compound	case	theory	remark	log10 of the reverse rate constant in s⁻¹ at 300 °C, per site at unit coverages
reaction CH* → C* + H* on Ni-terminated δ-Ni2Si(100) (axes b < a < c) precovered with 13.4 Si per nm²	lateral cell area: 1.05 nm²	harmonic transition-state theory on rev-vdW-DF2	this method missed its lab check on clean surfaces' barriers; the surface itself rearranges	1.5